Calculated properties

We ran rev-vdW-DF2 on Mo((CH3)3CN)2Cl2* → Mo(CH3C(CH2)(CH3)N)((CH3)3CN)Cl2* + H* on Mo(110) with 11.4 Si nm⁻² preadsorbed (simulation cell of 1.75 nm² in the surface plane) (remark: this method missed its lab check on clean surfaces' barriers; the surface itself rearranges; an adsorbed state may be short-lived) and found that its activation barrier from the adsorbed reactant is 1.77 eV. When Be-site B (B(Be)) in wurtzite BeO (spin state with total moment 0 μB for defect charge -1 and 1 μB for defect charge -2) is calculated with r2SCAN meta-GGA (remark: it has rearranged away from the named sites; one charge is never the lowest (negative U); such barriers missed their lab check, and real ones can be far lower), the classical capture barrier from the configuration-coordinate curves (electron capture at charge -1) is 0.70 eV. We ran RPBE on Si_2O≡Si dangling bond near the Si(001)/HfO2 interface (0.4 Å into the Si from interface 1, the upper (001) face of Si against HfO2, total charge 0, reaction: Si• + H2O → Si-OH + H) (remark: one path at one site in one model; the released atom ends up bonded, not free; HSE06 and r2SCAN have different tops; not checked against measurements) and found that its forward barrier is 1.10 eV and its reverse barrier is 1.47 eV. We ran transition-state theory with Eckart tunneling on PW6B95-D3(BJ)//ωB97X-D3(BJ) on the gas-phase oxidative addition of SiH2Cl2 to [Ir(acac)(cod)] to give [IrH(SiHCl2)(acac)(cod)] (acac: acetylacetonate, cod: 1,5-cyclooctadiene) (remark: the same calculation in ωB97M-V missed its lab check on rates; overstated, as the saddle lies below the reactants; may be far slower at low pressure) and found that its log10 of the rate constant in cm³ molecule⁻¹ s⁻¹ (100 °C, high-pressure limit) is -16.2, its log10 of the rate constant in cm³ molecule⁻¹ s⁻¹ (200 °C, high-pressure limit) is -16.2, its log10 of the rate constant in cm³ molecule⁻¹ s⁻¹ (300 °C, high-pressure limit) is -16.1 and its log10 of the rate constant in cm³ molecule⁻¹ s⁻¹ (400 °C, high-pressure limit) is -16.0. When V migration by the interstitial mechanism in W2N (space group I41/amd) is calculated with PBEsol on r2SCAN geometries (remark: not checked against measurements; the host's order may not be its lowest), the migration barrier (along [010]) is 0.27 eV, the migration barrier (in all three dimensions) is 0.69 eV and the solution energy at the highest saddle (against bulk V) is 6.12 eV. We ran HSE06 hybrid DFT on a Cl–Y defect pair (Cl(O)–Y(Al)) in alpha-Al2O3 (space group #167) (energetically preferred configuration in each charge state) (remark: not checked against measurements) and found that its change in formation energy at a hydrostatic volume change of -1.5% (charge +1, Fermi level at the valence band top) is 558 meV, its change in formation energy at a hydrostatic volume change of +1.5% (charge +1, Fermi level at the valence band top) is -546 meV, its change in formation energy at -2% biaxial strain in the (001) plane (charge +1, Fermi level at the valence band top) is 1521 meV, its change in formation energy at +2% biaxial strain in the (001) plane (charge +1, Fermi level at the valence band top) is -1229 meV, its change in formation energy at -1% strain under uniaxial stress along [100] in the most favourable orientation (charge +1, Fermi level at the valence band top) is 237 meV and its change in formation energy at +1% strain under uniaxial stress along [100] in the most favourable orientation (charge +1, Fermi level at the valence band top) is -244 meV. We ran r2SCAN meta-GGA on a Ga atom (bonded to 5 O; 3.36 Å from the defect) at interstitial H (charge -1; as H on metal; nearest metals Ga at 1.5 Å, Ga at 2.2 Å, Ga at 2.6 Å, Ga at 3.2 Å and Ga at 3.3 Å) in amorphous In-Ga oxide (In:Ga = 1:5) (remark: such values missed their lab check; a learned potential made the glass; usually not the lowest form at this charge) and found that its quadrupole coupling C_Q of ⁷¹Ga is 18.1 MHz and its field-gradient asymmetry η is 0.06. We ran r2SCAN on HSE06 geometries on a vacancy of B next to interstitial H in BN (space group F-43m) (charge 0, spin 1, about C3v symmetry, nucleus: B with 4 N at 1.51 to 1.58 Å, 1.51 Å from the atom with the most spin, mean of 3 alike) (remark: in a test radical the isotropic part was over 25% off the all-electron value) and found that its isotropic ¹¹B hyperfine coupling a is -9.53 MHz and its axial ¹¹B hyperfine coupling b (A∥ = a + 2b) is 1.00 MHz. We ran ωB97M-V/SMD//B3LYP-D4 with 12 explicit outer waters and a learned potential's vibrations on the aqueous conversion of [Cr(C3H3O4)(H2O)4]²⁺ (octahedral, quartet, ligand bound by 2 carboxyl O, protonated at carboxyl O) to [Cr(C3H3O4)(H2O)5]²⁺ (octahedral, quartet, ligand bound by 1 carboxyl O, protonated at carboxyl O) (balanced by liquid water; ligand, in any protonation state: malonate) (remark: not checked against measurements; unsure by about 10 kJ/mol) and found that its standard Gibbs energy change at 25 °C is 9.0 kJ/mol. When Ca on Y's site in cubic Y2O3 (space group Ia-3) (charge 0, spin 1/2, on the Y site with 6 O at a mean 2.28 Å, about C1 symmetry, nucleus: Y with 6 O at 2.22 to 2.31 Å, 2.3 Å from the atom with the most spin) is calculated with DD-PBE0 on HSE06 geometries (remark: a lower, rearranged state exists), the net spin on the atom (in its Voronoi cell) is -0.011 electrons. We ran ωB97M-V/SMD//B3LYP-D4 on the aqueous cleavage of the Sn-O bond of Sn(OH)3-OSn(OH)2CH3 (a cluster model of a tin-oxo resist) by HF with H3O⁺ (pathway with the new ligand coordinating to the metal first, 3 additional explicit waters, preformed etchant complex at 1 mol/L) (remark: this method missed its lab check; the change with temperature is unreliable; the metal has fewer neighbors than in many solids, so may react far more easily than its film; the metal may hold too few waters; ωB97M-V's barriers on metals are below measured ones; forms with a further bridge, which can be much lower, were left out) and found that its log10 of the Eyring rate per bond in s⁻¹ (80 °C, 1 mol/L of preassociated etchant) is 5.5. We ran r2SCAN+rVV10 on WF6/Au(111), clean surface (not dissociated, surface concentration 0.86E14 cm-2) (remark: the real surface's reconstruction is left out) and found that its deformation energy of the surface is 0.00 eV, its deformation energy of the adsorbate is 0.01 eV, its interaction energy of the deformed adsorbate and surface is -0.42 eV and its nonlocal dispersion term of the adsorption energy is -0.29 eV.